First-principles data

crystal	space group	system	functional	remark	result
rhombohedral LaAlO3	-	Au_La center, growth conditions chosen to minimise the dopant's formation energy, chemical potentials of 0 eV (Au) and -8.14 eV (La) referenced to the elements	r²SCAN with HSE06 band edges + a polaron self-interaction correction	a lower state may be missing; not checked against measurements	E_f(q = +1, E_F = E_VBM) 2.84 eV
an O vacancy near the interface of Hf0.5Zr0.5O2/SiO2 on Si(001)	-	2.7 Å into the amorphous Hf0.5Zr0.5O2 from interface 2, the first interface of SiO2 with Hf0.5Zr0.5O2, at a site bonded to 1 Hf + 2 Zr	TASK	one site in one model; includes a wider rearrangement of the stack; not converged with the cell's size; a lower structure may be missing; the same calculation in HSE06 missed its lab check	effective correlation energy U (negative for negative-U behavior), charge state +1 -0.55 eV
β-Si3N4	P63/m	C on Si's site next to Ti on Si's site, net spin 0 μB at charge 0 and 1 μB at charge -1, in a metastable form at charge -1	HSE06	such values missed their lab check	luminescence band width at 0 K for capture of an electron by the defect with charge 0 0.57 eV; PL FWHM (0 K, hole capture, initial charge -1) 0.58 eV
clean RuAl(110) surface with an adsorbed Zn_5 cluster	-	unreacted with the surface	RPBE	the same calculation in r2SCAN+rVV10 missed its lab check	ΔE(upright or heaped − flat-lying) 1.18 eV
pre-reaction complex of the gas-phase ligand exchange CoCl2 + SiH2Cl2 → CoHCl + SiHCl3	-	total spin 3/2	ωB97X-D3(BJ)	-	silicon–chlorine distance for the bond that the reaction forms 3.21 angstrom; Si–Cl Mayer BO (bond made in the reaction) 0.10
reaction H2O* + Br* → HBr* + OH* on Mo/Si-terminated tetragonal MoSi2(110)	-	-	harmonic transition-state theory on RPBE//rev-vdW-DF2	-	log10 of the forward rate constant in s⁻¹ at 200 °C, per site at unit coverages 2.1; log10 of the forward rate constant in s⁻¹ at 300 °C, per site at unit coverages 3.8; log10 of the forward rate constant in s⁻¹ at 400 °C, per site at unit coverages 5.0; lg(k_rev/s⁻¹) at 300 °C, site-normalised, unit coverages 12.5
TiSi	Pnma	Mg on Ti's site	optB86b-vdW on r²SCAN geometries	not checked against measurements	solution energy of Mg relative to bulk Mg and bulk Ti 2.31 eV
monoclinic HfO2	P21/c	Ti on Hf's site next to interstitial N, net spin 0 μB at charge +1 and 1 μB at charge 0, in a metastable form at charge 0	HSE06	one charge is never the lowest (negative U); such values missed their lab check	Franck–Condon shift d_FC in charge state +1, from the geometry of charge state 0 0.95 eV; S (q = +1, from the q = 0 geometry) 18; ħΩ (charge +1, +1/0 configuration coordinate) 46 meV; Franck–Condon shift d_FC in charge state 0, from the geometry of charge state +1 0.96 eV; S (q = 0, from the q = +1 geometry) 19; ħΩ (charge 0, +1/0 configuration coordinate) 44 meV
hexagonal La2O3	-	Mn_i center	HSE06	a lower state may be missing; this method missed its lab check on levels	luminescence band width at 300 K for capture of an electron by the defect with charge +3 0.87 eV
clean Ir(111)	-	ordered monolayer of the phosphonic acid C18H39O3P (R-PO(OH)2 → RPO3* + H2, R = octadecyl)	optB88-vdW on rev-vdW-DF2 geometries	not checked against measurements; a thicker slab probably binds a little more strongly; a small difference, which magnifies errors	ΔE_rxn per additional molecule for a coverage change from 3.93 to 4.49 nm⁻² (exothermic if negative) -3.5 eV; ΔE_rxn per additional molecule for a coverage change from 4.49 to 5.24 nm⁻² (exothermic if negative) -2.2 eV
Ga2O3 (amorphous)	-	O atom (bonded to 3 Ga; 2.88 Å from the defect) at interstitial H (charge -1; as H on metal; nearest metals Ga at 1.5 Å, Ga at 2.6 Å, Ga at 3.4 Å, Ga at 3.4 Å and Ga at 3.5 Å)	LAK on r²SCAN geometries	such values missed their lab check; a learned potential made the glass; usually not the lowest form at this charge	¹⁷O quadrupolar coupling constant C_Q 3.78 MHz
clean (-111) facet of m-ZrO2	-	ligand transfer O* + COF2 → O-COF* + F*, which hands F to a top Zr atom (originally bonded to 6 O), 1.33 nm² surface cell	HSE06-D3(BJ)//r²SCAN+rVV10	not checked against measurements; a higher saddle may lie on the way; a lower path may exist; the ligand ends on another atom; the saddle covers only a later part of the step; the saddle covers only part of the step	E_b,rev 1.25 eV
Si(001)-2×1 surface without adsorbates	-	band of the scissor of AsH2 bonded to Si (one mode per cell) at the reacting site after the step AsH3(g) → AsH2* + H* (at the two atoms of one dimer (bare Si and bare Ge)), cell area 2.4 nm²	r²SCAN+rVV10	not checked against measurements; the product may have lower forms	surface-normal component of the infrared intensity per cell 0.5 km/mol
non-crystalline Ga-Zn oxide of metal composition Ga:Zn = 1:5	-	Zn atom (neighbours O at 1.86, 1.98, 2.05 and 2.12 Å; nearest metal Ga at 2.50 Å; 2.67 Å from the defect) at an O vacancy (charge +2; the missing O was bonded to 1 Ga and 2 Zn; nearest metals Zn at 2.0 Å, Zn at 2.7 Å, Ga at 2.7 Å, Zn at 2.8 Å and Zn at 3.0 Å)	r²SCAN ΔSCF	not checked against measurements; a learned potential made the glass; includes a lasting rearrangement of the glass; without the cell's charged background, about 0.2 eV higher per unit of positive charge	Zn 2p XPS binding energy shift vs. the mean over Zn atoms in the defect-free film 0.52 eV
α-cristobalite SiO2(101) with 4.9 single silanols per nm²	-	band of the rock of CH2 bonded to C and Mo (one mode per cell) at the reacting site after the step O-MoCl4* + AlEt3 → O-MoEtCl3* + AlEt2Cl (earlier: MoCl5 binds at O-H and loses Cl as HCl), 1.6 nm² cell	r²SCAN+rVV10	such values missed their lab check in r2SCAN+rVV10; the product may have lower forms	harmonic wavenumber 749 cm⁻¹; harmonic frequency with H replaced by D 552 cm⁻¹
CH3N(ads) → CH3(ads) + N(ads) on Al-terminated D023-ZrAl3(110)	-	-	r²SCAN+rVV10//rev-vdW-DF2	not checked against measurements	energy of reaction with all species adsorbed separately -0.23 eV